GGA-PBEsol predicts that the (100) surface of Pd4ZnAl [Pmn21] (6.1 Å film) has a work function of 4.7 eV.
PBE+D3(BJ) predicts that tin carbide [R3m] has a density of states within about 0.4 eV of the Fermi energy of 0.075 states/eV per atom.